DFT results

niobium nitride (NbN) (P-6m2, No. 187), interstitial Cl atom, ground-state site, kick-out geometry with Cl on the N site, Cl neighbors: 6 Nb and 9 N, matrix N shifted off-lattice, Cl source gas: Cl2
functional: r2SCAN
remark: not checked against measurements; the small cell strains the interstitial, raising its energy
E_sol (no ZPE): 8.06 eV
E_sol (with ZPE): 8.11 eV

zirconium carbide (ZrC) (Fm-3m, No. 225), Ta at the Zr position
functional: optB86b-vdW on r²SCAN geometries
remark: not checked against measurements
dissolution energy of Ta with elemental bulk Ta and Zr as reference states: 0.22 eV

Ir atom inserted into amorphous ZrO2, charge q = +3, EF − E_VBM = Eg/2, mean of the per-cell minimum-energy sites
functional: PBEsol on r²SCAN geometries
remark: not checked against measurements; a learned potential made the glass
incorporation energy with respect to bulk Ir: 2.53 eV
solution energy referenced to the isolated Ir atom: -5.84 eV

OsAl intermetallic (Pm-3m, No. 221), interstitial He atom, preferred site, He with 2 Os and 4 Al as neighbors, referenced to gas-phase He
functional: PBEsol on rescaled r²SCAN geometries
remark: not checked against measurements
E_sol (no ZPE): 4.85 eV
E_sol incl. r2SCAN ZPE: 4.95 eV

Ni2Al3 intermetallic (P-3m1, No. 164), Hf at the Ni position
functional: r2SCAN
remark: not checked against measurements; may not be converged with the cell's size
dissolution energy of Hf with elemental bulk Hf and Ni as reference states: 4.09 eV

Ga atom inserted into amorphous WO3, charge q = +3, EF − E_VBM = Eg/2, mean of the per-cell minimum-energy sites
functional: r2SCAN
remark: not checked against measurements; a learned potential made the glass; the glass settled further in some cells
incorporation energy with respect to bulk Ga: -5.20 eV
solution energy referenced to the isolated Ga atom: -8.04 eV

an extra Mg atom in amorphous Ti38B25N37, relaxed from the largest voids, mean over sites
functional: PBEsol on r²SCAN geometries
remark: not checked against measurements; a learned potential made the glass
incorporation energy with respect to bulk Mg: -0.47 eV

Ru2Al3 intermetallic (I4/mmm, No. 139), Ni at the Ru position, chemical potentials bounded by the elemental phases or spontaneous vacancy formation, competing compounds not considered
functional: r2SCAN
remark: not checked against measurements
heat of solution of bulk nickel at the Ru-rich limit: 0.42 eV
heat of solution of bulk nickel at the Al-rich limit: -1.50 eV

molybdenum carbide (MoC) (P-6m2, No. 187), Mg at the Mo position, chemical potentials bounded by the elemental phases or spontaneous vacancy formation, competing compounds not considered
functional: RPBE on r²SCAN geometries
remark: not checked against measurements
heat of solution of bulk magnesium at the Mo-rich limit: 3.44 eV
heat of solution of bulk magnesium at the C-rich limit: 3.08 eV

Ag atom inserted into amorphous Ga2O3, charge q = +1, EF − E_VBM = Eg/2, mean of the per-cell minimum-energy sites
functional: HSE06 on r²SCAN geometries
remark: not checked against measurements; a learned potential made the glass
solution energy referenced to the isolated Ag atom: -2.52 eV

nickel silicide (NiSi2) (Fm-3m, No. 225), Co at the Si position
functional: optB86b-vdW on r²SCAN geometries
remark: not checked against measurements
dissolution energy of Co with elemental bulk Co and Si as reference states: -0.18 eV

an extra Ni atom in amorphous GeO2, charge +3, Fermi level at mid-gap, mean over cells' lowest sites
functional: r²SCAN+rVV10 on r²SCAN geometries
remark: not checked against measurements; a learned potential made the glass; charge or spin leaves the guest in some cells; an electronic state is unsure
incorporation energy with respect to bulk Ni: 2.94 eV
solution energy referenced to the isolated Ni atom: -1.91 eV

tantalum nitride (TaN) (P-6m2, No. 187), Sb at the Ta position
functional: PBEsol on r²SCAN geometries
remark: not checked against measurements
dissolution energy of Sb with elemental bulk Sb and Ta as reference states: 5.58 eV

additional Ag atom in organosilicate glass (SiCOH) containing one CH3 group for every three Si, charge q = +1, EF − E_VBM = Eg/2, mean of the per-cell minimum-energy sites
functional: DD-PBE0 on r²SCAN geometries
remark: not checked against measurements; the glass is a bond-switching model
solution energy referenced to the isolated Ag atom: -1.15 eV

ruthenium silicide (RuSi) (Pm-3m, No. 221), Ti at the Ru position, chemical potentials bounded by the elemental phases or spontaneous vacancy formation, competing compounds not considered
functional: RPBE on r²SCAN geometries
remark: not checked against measurements
heat of solution of bulk titanium at the Ru-rich limit: 0.51 eV
heat of solution of bulk titanium at the Si-rich limit: 0.04 eV

Mg atom inserted into amorphous Ru80P20, inserted into the largest voids, then relaxed, average over sites
functional: PBEsol on r²SCAN geometries
remark: not checked against measurements; a learned potential made the glass
incorporation energy with respect to bulk Mg: 0.51 eV

an extra Sc atom in amorphous sp²-bonded BN, charge +3, Fermi level at mid-gap, mean over cells' lowest sites
functional: DD-PBE0 on r²SCAN geometries
remark: not checked against measurements; the glass is a bond-switching model; the glass settled further in some cells; this method may prefer other sites
solution energy referenced to the isolated Sc atom: -4.39 eV

titanium aluminum carbide (Ti2AlC) (P63/mmc, No. 194), Ge at the C position
functional: PBEsol on r²SCAN geometries
remark: not checked against measurements
dissolution energy of Ge with bulk Ge and diamond as reference states: 3.85 eV

Mo3Al intermetallic (Pm-3n, No. 223), Li at the Al position, chemical potentials bounded by the elemental phases or spontaneous vacancy formation, competing compounds not considered
functional: RPBE on r²SCAN geometries
remark: not checked against measurements
heat of solution of bulk lithium at the Mo-rich limit: 1.04 eV
heat of solution of bulk lithium at the Al-rich limit: 1.96 eV

HfN (Fm-3m), interstitial C, most stable site, C taken from CH4 with release of H2
functional: r²SCAN+rVV10 on rescaled r²SCAN geometries
remark: not checked against measurements
E_sol (no ZPE): 5.32 eV
E_sol incl. r2SCAN ZPE: 4.78 eV

vitreous TiSi2O6, one NH3 molecule, most stable site in a single supercell, center 2.26 Å from the nearest unperturbed host atom, shortest guest–host distance d(H–O) = 1.79 Å
functional: r²SCAN+rVV10
remark: not checked against measurements; a learned potential made the glass; bonds of the glass change
solution energy (relative to the free gas, negative if bound): -1.67 eV
zero-point energy correction to the solution energy: 0.14 eV

Co atom inserted into amorphous MgSiO3, charge q = +1, EF − E_VBM = Eg/2, mean of the per-cell minimum-energy sites
functional: DD-PBE0 on r²SCAN geometries
remark: not checked against measurements; a learned potential made the glass; the glass settled further in some cells
solution energy referenced to the isolated Co atom: -2.77 eV

an extra Zn atom in amorphous MgSiO3, charge 0, mean over cells' lowest sites
functional: r2SCAN
remark: not checked against measurements; a learned potential made the glass
incorporation energy with respect to bulk Zn: 1.22 eV
solution energy referenced to the isolated Zn atom: -0.26 eV

Al (Fm-3m, No. 225), substitutional Ti
functional: optB86b-vdW on r²SCAN geometries
remark: not checked against measurements
heat of solution of Ti from bulk titanium: -1.01 eV

Zn atom inserted into amorphous Ru50Zr50, inserted into the largest voids, then relaxed, average over sites
functional: PBEsol on r²SCAN geometries
remark: not checked against measurements; a learned potential made the glass
incorporation energy with respect to bulk Zn: -0.15 eV
saddle-point solution energy of the lowest-barrier hop vs. bulk Zn: 0.67 eV

amorphous SiO2 of ordinary density, built by bond switching, one Cl2 molecule, at one cell's lowest site, centred 2.79 Å from the nearest atom of the undisturbed glass, closest contact Cl to O 3.02 Å
functional: r²SCAN on r²SCAN+rVV10 geometries
remark: not checked against measurements; the glass is a bond-switching model
solution energy (relative to the free gas, negative if bound): 0.18 eV

NbAl3 (I4/mmm), Sn on Al's site, the lowest of the inequivalent sites
functional: RPBE on r²SCAN geometries
remark: not checked against measurements
dissolution energy of Sn with elemental bulk Sn and Al as reference states: 0.91 eV

tantalum silicide (TaSi2) (P6222, No. 180), Sn at the Si position
functional: PBEsol on r²SCAN geometries
remark: not checked against measurements
dissolution energy of Sn with elemental bulk Sn and Si as reference states: 1.80 eV

molybdenum silicide (MoSi2) (I4/mmm, No. 139), V_Si–Cl complex, 5 Mo and 9 Si around the Cl atom, energy to form the vacancy counted, Cl2 gas as the Cl source, removed Si placed in a pure Si reservoir
functional: RPBE on rescaled r²SCAN geometries
remark: not checked against measurements; vacancy energies converge slowly with the cell's size in this crystal
E_sol (no ZPE): 3.78 eV
E_sol incl. r2SCAN ZPE: 3.81 eV

rhodium silicide (RhSi) (Pnma, No. 62), Sn at the Rh position, chemical potentials bounded by the elemental phases or spontaneous vacancy formation, competing compounds not considered
functional: PBEsol on r²SCAN geometries
remark: not checked against measurements
heat of solution of bulk tin at the Rh-rich limit: 3.47 eV
heat of solution of bulk tin at the Si-rich limit: 1.70 eV

Ta2AlC (P63/mmc), In on Al's site
functional: PBEsol on r²SCAN geometries
remark: not checked against measurements
dissolution energy of In with elemental bulk In and Al as reference states: 0.63 eV

WN (Pm-3m), Mg on W's site, rich limits set by the pure elements or spontaneous vacancies, ignoring other compounds
functional: RPBE on r²SCAN geometries
remark: not checked against measurements
heat of solution of bulk magnesium at the W-rich limit: 1.16 eV
heat of solution of bulk magnesium at the N-rich limit: 0.68 eV